With r2SCAN, we obtain for an O atom (bonded to 4 In; 3.55 Å from the defect) at an O vacancy (charge +2; the missing O was bonded to 3 In and 1 Ga; nearest metals In at 2.0 Å, In at 2.0 Å, Ga at 2.2 Å, In at 2.6 Å and Ga at 3.7 Å) in amorphous ternary oxide containing indium and gallium in a mole ratio of 3 to 1 (remark: not checked against measurements; a learned potential made the glass; without the cell's charged background, about 0.2 eV higher per unit of positive charge; with the core hole its sign may differ) an initial-state O 1s binding-energy shift (relative to its element's mean in the defect-free film) of 0.29 eV and an initial-state O 1s binding-energy shift (relative to the same atom without the defect) of 0.16 eV.
With r2SCAN, we obtain for an O atom (bonded to 3 In and 1 Ga; 3.38 Å from the defect) at an O vacancy holding one H (charge -1; as H on metal; the missing O was bonded to 1 In, 1 Ga and 2 Zn; nearest metals Zn at 1.6 Å, Ga at 1.7 Å, Zn at 2.0 Å, In at 2.6 Å and Zn at 3.2 Å) in amorphous In-Ga-Zn oxide (In:Ga:Zn = 4:2:3) (remark: such values missed their lab check; a learned potential made the glass; it may ionize in a larger cell; metals trap two of the electrons, and in HSE06 such forms are almost never as stable as charge +1) a quadrupole coupling C_Q of ¹⁷O of 1.84 MHz and a field-gradient asymmetry η of 0.89.
Calculations on a 6-atom Pt cluster on bare RuO2(110) (lowest flat-lying form) with PBEsol (remark: the slab's magnetism may be an artefact) yield a shortest Pt-Pt distance within the cluster of 2.43 Å, a shortest distance to a surface O atom of 2.07 Å, a net Bader charge on the cluster of 1.13 e, a net Hirshfeld spin moment on the cluster of 0.0 μB and an adhesion energy against the free cluster frozen in this shape (positive if bound) of 9.87 eV.
Calculations on an O atom (in GeH3O3; bonded to O and Ge) of the adsorbed product of the step O-GeH3* + O3 → O-GeH2(OOOH)* (earlier: Ge2H6 binds at O-H and loses GeH3 as GeH4; GeH3 = germyl) on (101) face of alpha-cristobalite SiO$_2$ carrying 4.9 hydroxyls per square nanometre as single silanols (areal coverage of 0.61 per square nanometer) with HSE06 ΔSCF on r²SCAN+rVV10 geometries (remark: not checked against measurements; the product may have lower forms) yield a core-level O 1s binding-energy shift (relative to O bonded to O in gaseous O3) of -2.99 eV.
With PBEsol on r²SCAN+rVV10 geometries, we obtain for a Pca2_1 Hf$_{0.5}$Zr$_{0.5}$O$_2$(111) ferroelectric capacitor with Rh(111) electrodes under short-circuit boundary conditions (6 cation planes thick, ordered alloy, fcc Rh strained to fit the film, abrupt single-domain model, polarization counted from cubic fluorite, with 1/2 H added for each outermost cation at its top interface, polarized toward the top interface) (remark: not checked against measurements) an out-of-plane electric field in the film (negative if it opposes the polarization) of 0.6 MV/cm.
Calculations on a surface Al atom (bonded to 5 O, and to S of the adsorbate; 1.6 Å below the adsorbate-free surface's top heavy atom) beside intact adsorbed EtSH on hydroxylated (1$\bar{1}$02) surface of α-Al$_2$O$_3$ with OH coverages of 4.1 nm⁻² (terminal) and 4.1 nm⁻² (bridging) (areal coverage of 0.82 per square nanometer) with r²SCAN on r²SCAN+rVV10 geometries (remark: at best metastable, as a reacted form is lower) yield a Bader charge of Al (ground state) of 2.48 e and a Bader charge of Al (with the core hole, counting its charge) of 2.80 e.
With HSE06 on r²SCAN+rVV10 geometries, we obtain for a bilayer of HfSSe (Se-Hf-S from the bottom) on SnS2 in AbC AbC stacking (sites lettered from the bottom, anions in capitals, strained to a common lattice) (remark: not checked against measurements) a calculated band gap of 1.33 eV.
Calculations on a H interstitial defect (H$_{i}$) in cubic boron nitride (total magnetic moment 0 μB for q = +1 and 1 μB for q = 0) with r2SCAN (remark: such energies were too low in their lab check) yield a vertical emission energy if radiative (electron capture at charge +1) of 0.81 eV, a vertical photoionization energy (electron release from charge 0) of 2.47 eV, a vertical emission energy if radiative (hole capture at charge 0) of 2.52 eV and a vertical photoionization energy (hole release from charge +1) of 4.19 eV.
With r²SCAN on r²SCAN+rVV10 geometries, we obtain for a surface W atom (bonded to H and 10 W, and to C and Ga of the adsorbate; 0.1 Å above the adsorbate-free surface's top heavy atom; one of 3 alike) beside intact adsorbed GaEt3 on clean W(110) surface (areal coverage of 0.88 per square nanometer) (remark: at best metastable, as a reacted form is lower) a Bader charge of W (ground state) of 0.17 e and a Bader charge of W (with the core hole, counting its charge) of -0.44 e.
With HISS, we obtain for a Bi–S defect pair (BiSi–SSi) in Si (elemental silicon) (total magnetic moment 0 μB for q = +1 and 1 μB for q = 0) (remark: it has rearranged away from the named sites) a mass-weighted displacement ΔQ between the charge states (+1/0) of 0.53 amu^½ Å and a largest displacement of an atom between the charge states (+1/0) of 0.05 Å.
Calculations on the reaction NH2* + H* → NH3(g) (recombinative desorption) at two neighbouring top atoms (In-NH2 and In-H) on H-terminated InN(0001) apart from the reaction site (0.75 ML H coverage, 1.30 nm² surface cell) with r²SCAN+rVV10 (remark: the surface rearranged as it relaxed) yield a zero-point correction to the activation barrier of -0.08 eV and a zero-point correction to the reaction energy (to the separated products) of 0.02 eV.
Calculations on the aqueous equilibrium [Ce(H2O)8]³⁺ + SO3²⁻ ⇌ [Ce(SO3)(H2O)7]⁺ + H2O (ligand, in any protonation state: sulfite) with ωB97M-V/SMD//B3LYP-D4 with 12 explicit outer waters (remark: this method missed its lab check; the method's mean absolute error on like measurements is 2.5 log units) yield a log10 of the binding constant at 25 °C of 5.8 and a standard Gibbs energy of reaction at 25 °C of -33.2 kJ/mol.
With HSE06, we obtain for a S–C defect pair (S$_{C}$–C$_{i}$) in diamond (carbon) (lowest-energy configuration for each charge state) a transition level above valence band (+2/+1) of 0.49 eV, a pressure coefficient of the transition level's height above the valence band (+2/+1) of 0 meV/GPa and a pressure coefficient of the transition level's depth below the conduction band (+2/+1) of 5 meV/GPa.
With HSE06, we obtain for Hg on the Ga site (HgGa) in GaN (gallium mononitride) (charge +1, spin 1, about Cs symmetry, nucleus: Ga with 4 N at 1.93 to 1.95 Å, 3.91 Å from the atom with the most spin, mean of 2 alike) a quadrupole coupling eQVzz/h of ⁶⁹Ga of -7.87 MHz, a field-gradient asymmetry η of 0.61, a net spin on the atom (in its Voronoi cell) of 0.002 electrons, a net s spin on the atom (in its PAW sphere) of -0.002 electrons and a net d spin on the atom (in its PAW sphere) of 0.005 electrons.
Calculations on the etch step (*N)2SiF2 + HF(g) → (*N)SiF3 + *NH (HF breaking the Si-N back bond, with a neighbouring group of the surface as the proton's relay; once the site has reacted with 1 HF) on β-phase Si$_3$N$_4$ (10$\bar{1}$0) surface functionalized with NH$_2$ at 4.5 groups/nm² and NH at 4.5 groups/nm² (1.32 nm² supercell) with r²SCAN+rVV10 (remark: charges from the smooth valence density) yield a total Bader charge of the atoms that came from the gas (with the products adsorbed) of -0.40 e.
Calculations on the product complex for the gas-phase ligand-exchange reaction HfH$_2$F$_2$ + SiH$_4$ → HfH$_3$F + SiH$_3$F (2S+1 = 1) with ωB97X-D3(BJ) yield a Si-F distance (bond that the reaction forms) of 1.66 Å and a Si-F Mayer bond order (bond that the reaction forms) of 0.83.
Calculations on a Ga atom (bonded to 4 O; 3.53 Å from the defect) at interstitial H (charge -1; as a hydroxyl; nearest metals Ga at 2.3 Å, Zn at 2.4 Å, Ga at 2.6 Å, Ga at 2.7 Å and Zn at 2.8 Å) in amorphous Ga-Zn oxide (Ga:Zn = 1:2) with LAK on r²SCAN geometries (remark: such values missed their lab check; a learned potential made the glass; it may ionize in a larger cell; metals trap two of the electrons, and in HSE06 such forms are almost never as stable as charge +1; the sign means little, as η is near 1) yield a quadrupole coupling C_Q of ⁷¹Ga of -16.8 MHz.
Calculations on the reaction RhF6* → RhF5* + F* on Si-terminated MnP-type RhSi(011) (axes b < a < c) precovered with 10.1 F per nm² (1.58 nm² surface supercell) with optB88-vdW//rev-vdW-DF2 (remark: the same calculation in rev-vdW-DF2 missed its lab check on clean surfaces' barriers; the surface itself rearranges; it may split as it lands; the layer has a lower arrangement that the search missed; the saddle has no imaginary mode on a rigid slab; a structure isn't fully relaxed; the layer rearranges into a higher form than its reference, and a lower one may exist; may include a further rebuilding of the surface) yield an activation barrier from the adsorbed reactant of 0.39 eV.
Calculations on Ga_P at the In core of the 30° Shockley partial dislocation in InP (indium monophosphide) [F$\bar{4}$3m] (Burgers vector 1/6⟨112⟩, line along ⟨110⟩, glide plane (111), core structure: glide set, with its core atoms paired along the line, one defect per 16.7 Å of line) with HSE06 on r²SCAN geometries (remark: the same calculation in r2SCAN missed its lab check in Si) yield a binding energy to the dislocation (positive if they attract, Fermi level 0.83 eV above the valence band) of 1.37 eV and a binding energy to the dislocation (positive if they attract, Fermi level 1.33 eV above the valence band) of 0.63 eV.
With optB88-vdW//rev-vdW-DF2, we obtain for the elementary step CCHN* → CHC* + N* at the Co/Si-terminated (110) surface of CoSi$_2$ (remark: the same calculation in rev-vdW-DF2 missed its lab check) an activation barrier from the adsorbed reactant of 1.05 eV.
Calculations on a free-standing 0.63 nm thick (110) film of TaC [Fm-3m] (4 atomic layers, 300 K, current along [001]) with PBEsol on rescaled r²SCAN geometries (remark: not checked against measurements) yield a ballistic conductance per width (Fermi level shifted by -0.2 eV) of 5.49 G₀/nm, a ballistic conductance per width (Fermi level shifted by -0.1 eV) of 5.46 G₀/nm, a ballistic conductance per width (Fermi level shifted by +0.1 eV) of 5.35 G₀/nm and a ballistic conductance per width (Fermi level shifted by +0.2 eV) of 5.17 G₀/nm.
Calculations on C on O's site next to Sc on Hf's site in HfZrO4 [Pc] (polar orthorhombic phase, Hf and Zr in alternate (001) planes, charge +1, on the O site with 2 Hf at 2.04 to 2.13 Å and 1 Zr at 2.17 Å, atom: Sc with 6 O at 2.10 to 2.18 Å and 1 C at 2.24 Å, part of the defect) with r²SCAN ΔSCF (remark: such values missed their lab check, which had only other elements; the ground state's spin is unsure) yield a core-level Sc 2p binding-energy shift (relative to Sc on Hf's site at charge -1) of -0.67 eV, an initial-state part of the Sc 2p shift (relative to Sc on Hf's site at charge -1) of -0.31 eV and a final-state (screening) part of the Sc 2p shift (relative to Sc on Hf's site at charge -1) of -0.36 eV.
With r²SCAN+rVV10, we obtain for hexafluoroacetylacetone (enol) adsorbed on bare wurtzite ZnO(10-10) (molecular adsorption, coverage 0.75 nm⁻²) (remark: at best metastable, as a reacted form is lower in r2SCAN+rVV10) a largest change in C-F bond length on adsorption of 0.037 Å.
Calculations on a Si–H defect pair (Si$_{In}$–H$_{i}$) in CuAu-I ordered In$_{0.5}$Ga$_{0.5}$As [P$\bar{4}$m2] (In and Ga in alternate (001) planes (the real alloy is mostly random), charge 0, atom: As with 1 Si at 2.39 Å, 2 Ga at 2.51 to 2.52 Å and 1 In at 2.65 Å, 2.4 Å from the defect) with r²SCAN ΔSCF (remark: such values missed their lab check; one k-point can split like atoms by about 0.3 eV) yield a core-level As 3d binding-energy shift (relative to the perfect crystal) of 0.26 eV, an initial-state part of the As 3d shift (relative to the perfect crystal) of 0.26 eV and a final-state (screening) part of the As 3d shift (relative to the perfect crystal) of 0.00 eV.
Calculations on an individual W adatom on Mo(110) at +1.5% (tensile) in-plane biaxial strain with r²SCAN+rVV10 yield a distance to the nearest Mo atom (at its lowest site) of 2.41 Å, a height above the clean surface's outermost atom (at its lowest site) of 1.77 Å, a Bader charge (at its lowest site) of -0.22 e and a magnitude of its Hirshfeld spin moment (at its lowest site) of 0.00 μB.
With HSE06//r²SCAN+rVV10, we obtain for the reaction HBr(g) → Br(surface) + 1/2 H2(g) on initially bare 4H-SiC(11-20), after adsorbing 3.7 Br per nm² (1.07 nm² cell) (remark: r2SCAN+rVV10 missed its lab check on metals) a mean reaction energy (from zero up to this coverage) of -1.10 eV.
Calculations on an O vacancy with 2 La in place of 2 Hf beside it near the interface of orthorhombic HfO2(100) on amorphous SiO2 (0.3 Å into the orthorhombic HfO2 from interface 1) with HSE06 (remark: one site in one model) yield a net spin moment (charge state +1) of 1 μB and a largest Hirshfeld spin of one atom, on O (charge state +1) of 0.77 μB.
Calculations on the gas-phase oxidative addition Ru(PF3)4 + HCl → RuHCl(PF3)4 with transition-state theory with Eckart tunneling on r²SCAN-D4//ωB97X-D3(BJ) (remark: the same calculation in ωB97M-V missed its lab check on rates; overstated, as the saddle lies below the reactants; may be far slower at low pressure) yield a log10 of the rate constant in cm³ molecule⁻¹ s⁻¹ (100 °C, high-pressure limit) of -9.4, a log10 of the rate constant in cm³ molecule⁻¹ s⁻¹ (200 °C, high-pressure limit) of -9.4, a log10 of the rate constant in cm³ molecule⁻¹ s⁻¹ (300 °C, high-pressure limit) of -9.4 and a log10 of the rate constant in cm³ molecule⁻¹ s⁻¹ (400 °C, high-pressure limit) of -9.6.
Calculations on the aqueous cleavage of the Si-O bond of SiF3-OSi(OH)3 (a cluster model of SiO2) by H3PO4 (4 further explicit waters, etchant at 1 mol/L, associative path) with r²SCAN-D4/SMD//B3LYP-D4 (remark: this method missed its lab check; in ωB97M-V/SMD it lies below a neighboring minimum, so is no barrier from that side) yield a Gibbs energy of the fourth transition state relative to the separated reactants (H transfer, 25 °C) of 25.2 kJ/mol.
Calculations on a Ca–F defect pair (Ca$_{Hf}$–F$_{i}$) in monoclinic hafnium(IV) oxide [P2$_1$/c] (spin-polarized, total moment 1 μB at charge state -2 and 0 μB at charge state -3, not the lowest-energy structure but a metastable one at charge state -3) with DD-r²SCAN (remark: one charge is never the lowest (negative U); such values missed their lab check) yield a relaxation energy (charge -2, from the geometry of charge -3) of 1.57 eV, a Huang Rhys factor (charge -2, from the geometry of charge -3) of 43, an effective phonon energy (charge -2, along the -2/-3 configuration coordinate) of 33 meV, a relaxation energy (charge -3, from the geometry of charge -2) of 1.86 eV, a Huang Rhys factor (charge -3, from the geometry of charge -2) of 52 and an effective phonon energy (charge -3, along the -2/-3 configuration coordinate) of 32 meV.
With rev-vdW-DF2, we obtain for adsorbed AlI$_3$ on θ-CuAl$_2$(101) with mixed Al/Cu termination (remark: this method missed its lab check on binding energies) a harmonic free energy of adsorption at 10 Pa (200 °C) of -0.62 eV, a harmonic free energy of adsorption at 10 Pa (300 °C) of -0.36 eV and a harmonic free energy of adsorption at 10 Pa (400 °C) of -0.11 eV.
With G0W0@ωB97X-D3(BJ)//ωB97X-D3(BJ), we obtain for gaseous GaMe2Br (name: bromodimethylgallium) a binding energy of occupied level 1 (counted from the highest, with levels of like energy grouped) of 9.9 eV.